Simulation summary

At the SevenNet-l3i5 (machine-learned potential) level, Hf6PtAl2 [P-62m] (-0.8% uniaxial strain along [1-100]) shows an E_strained − E_unstrained of 0.339 meV per atom and a uniaxial stress (tension positive) of -0.674 GPa.
According to B3LYP, Mg6Si2NF [Fm-3m] (+1.6% biaxial strain in the (111) plane, other dimensions held) has an E_strained − E_unstrained of 4.004 meV per atom and a mean in-plane stress (negative in compression) of 2.581 GPa.
At the PET-MAD-S 1.6 (machine-learned potential) level, 21R-silicon carbide [R3m] (-2% uniaxial strain along [1-100]) shows an E_strained − E_unstrained of 5.584 meV per atom and a uniaxial stress (tension positive) of -8.679 GPa.
According to EAM (force field), Ta8Co [I4/mmm] (-3% biaxial strain in the (001) plane, other dimensions held) has an E_strained − E_unstrained of 37.02 meV per atom and a mean in-plane stress (negative in compression) of -12.14 GPa.
At the SevenNet-l3i5 (machine-learned potential) level, Ti6C3N2 [C2/m] (-2% biaxial strain in the (010) plane) shows an E_strained − E_unstrained of 12.49 meV per atom and a mean in-plane stress (negative in compression) of -9.368 GPa.
At the PET-OMat-S (machine-learned potential) level, Heusler MnCo2Sn (+3% uniaxial strain along [110]) shows an E_strained − E_unstrained of 7.876 meV per atom and a uniaxial stress (tension positive) of 6.231 GPa.
At the SevenNet-l3i5 (machine-learned potential) level, ordered Hg0.8Zn0.2Se0.8Te0.2 [Imm2] (+2% biaxial strain in the (001) plane, other dimensions held) shows an E_strained − E_unstrained of 6.556 meV per atom and a mean in-plane stress (negative in compression) of 1.649 GPa.
According to PET-OMAD-S (machine-learned potential), Cu2ZnGeTe4 [I-4] (+1.5% uniaxial strain along [001], other dimensions held) has an E_strained − E_unstrained of 1.346 meV per atom and a uniaxial stress (tension positive) of 1.062 GPa.
According to PET-MAD-S 1.6 (machine-learned potential), scheelite-type LuVO4 [I41/a] (+3% uniaxial strain along [110], other dimensions held) has an E_strained − E_unstrained of 7.801 meV per atom and a uniaxial stress (tension positive) of 7.151 GPa.
At the DFT-PBEsol level, zircon-type hafnium orthosilicate (+0.5% uniaxial strain along [001]) shows an E_strained − E_unstrained of 0.312 meV per atom and a uniaxial stress (tension positive) of 1.965 GPa.
At the PET-OMat-S (machine-learned potential) level, Ag6SeO6 [R-3] (-2% biaxial strain in the (11-20) plane) shows an E_strained − E_unstrained of 2.681 meV per atom and a mean in-plane stress (negative in compression) of -1.470 GPa.
According to MACE-MPA-0 (machine-learned potential), Cu2CoI4 [Fmm2] (+0.75% biaxial strain in the (001) plane) has an E_strained − E_unstrained of 0.234 meV per atom and a mean in-plane stress (negative in compression) of 0.155 GPa.
According to EAM (force field), Ti2W10Al3Cu [Fmm2] (+3% biaxial strain in the (001) plane) has an E_strained − E_unstrained of 43.84 meV per atom and a mean in-plane stress (negative in compression) of 13.58 GPa.
At the PET-OMAD-S (machine-learned potential) level, cubic cesium lead tribromide (-4.5% uniaxial strain along [001]) shows an E_strained − E_unstrained of 15.21 meV per atom and a uniaxial stress (tension positive) of -2.893 GPa.
According to DFT (LDA), ordered Mg0.2Cd0.4Zn0.4O [I-4m2] (+1.6% biaxial strain in the (001) plane) has an E_strained − E_unstrained of 1.331 meV per atom and a mean in-plane stress (negative in compression) of 1.106 GPa.
At the SOGGA level, kesterite CZTSe (+1.5% shear strain between [100] and [001]) shows an E_strained − E_unstrained of 0.540 meV per atom and a tangential stress of 0.518 GPa.
At the PET-MAD-S 1.6 (machine-learned potential) level, NbW2Mo4 [C2/m] (-0.8% uniaxial strain along [001]) shows an E_strained − E_unstrained of 0.788 meV per atom and a uniaxial stress (tension positive) of -1.978 GPa.
At the PET-OMat-S (machine-learned potential) level, Nb3W4Mo [P4/mmm] (-3% uniaxial strain along [110], other dimensions held) shows an E_strained − E_unstrained of 17.33 meV per atom and a uniaxial stress (tension positive) of -11.43 GPa.
According to DFT-r2SCAN, Sn8GePb7 [P-4] (-2.4% biaxial strain in the (110) plane) (remark: doubtful) has an E_strained − E_unstrained of 8.992 meV per atom.
According to PET-OMat-S (machine-learned potential), GdGa2 [P6/mmm] (+1% uniaxial strain along [1-100]) has an E_strained − E_unstrained of 0.913 meV per atom and a uniaxial stress (tension positive) of 1.376 GPa.
At the PET-MAD-S 1.6 (machine-learned potential) level, ordered Zr0.5Ti0.5N [C2] (-4.5% biaxial strain in the (010) plane, other dimensions held) shows an E_strained − E_unstrained of 84.69 meV per atom and a mean in-plane stress (negative in compression) of -30.90 GPa.
According to DFT-PBEsol, rock-salt ZnO [Fm-3m] (-1.5% uniaxial strain along [111]) has an E_strained − E_unstrained of 1.494 meV per atom and a uniaxial stress (tension positive) of -3.272 GPa.
According to PET-OMat-S (machine-learned potential), Lu2Mo2C3 [C2/m] (+1.5% biaxial strain in the (001) plane) has an E_strained − E_unstrained of 6.530 meV per atom and a mean in-plane stress (negative in compression) of 4.812 GPa.
According to PET-OMat-S (machine-learned potential), NpAsS [P4/nmm] (+1% biaxial strain in the (001) plane) has an E_strained − E_unstrained of 2.864 meV per atom and a mean in-plane stress (negative in compression) of 2.207 GPa.
According to optPBE-vdW, C12H4I4O2S4 [P-1] (-0.5% biaxial strain in the (100) plane) has an E_strained − E_unstrained of 0.173 meV per atom and a mean in-plane stress (negative in compression) of -0.142 GPa.
At the PET-OMat-S (machine-learned potential) level, MoMnAs [P4/nmm] (-1.5% uniaxial strain along [100]) shows an E_strained − E_unstrained of 0.392 meV per atom and a uniaxial stress (tension positive) of -0.552 GPa.
At the SevenNet-0 (machine-learned potential) level, SrPd5Ga2 [Immm] (+2.4% biaxial strain in the (100) plane, other dimensions held) shows an E_strained − E_unstrained of 15.33 meV per atom and a mean in-plane stress (negative in compression) of 5.155 GPa.
According to PET-OMAD-S (machine-learned potential), Ba2GeSe4 [P21/m] (+1% biaxial strain in the (100) plane) has an E_strained − E_unstrained of 0.796 meV per atom and a mean in-plane stress (negative in compression) of 0.351 GPa.
At the MACE-MPA-0 (machine-learned potential) level, Ta2NiAs [P21/m] (+1% biaxial strain in the (100) plane) shows an E_strained − E_unstrained of 3.471 meV per atom and a mean in-plane stress (negative in compression) of 3.640 GPa.
At the BLYP level, ZnPo [P63mc] (+1% biaxial strain in the (0001) plane) shows an E_strained − E_unstrained of 1.187 meV per atom and a mean in-plane stress (negative in compression) of 0.640 GPa.
According to PET-OMat-S (machine-learned potential), CoPt3 [Pm-3m] (+1% uniaxial strain along [001], other dimensions held) has an E_strained − E_unstrained of 1.271 meV per atom and a uniaxial stress (tension positive) of 2.777 GPa.
According to PET-OMAD-S+D3(BJ) (machine-learned potential), ZrPt2S6 [C2/m] (-0.5% uniaxial strain along [010]) (remark: doubtful: it relaxed to a cell whose proportions differ from the given one's by over 8%) has an E_strained − E_unstrained of 0.212 meV per atom and a uniaxial stress (tension positive) of -0.721 GPa.